First-principles data

r²SCAN run on Be4HgS5 (#160) finished: V/N = 16.3 Å³/atom
r²SCAN run on Al3AsP2 (#44), +1% biaxial strain in the (100) plane finished: V/N = 21.5 Å³/atom
GGA-PBEsol run on AgCd2GaSe4 (#121) finished: V/N = 26.2 Å³/atom
vdW-DF3-opt1 run on CdMg2Se4Zn (#8) finished: V/N = 25.8 Å³/atom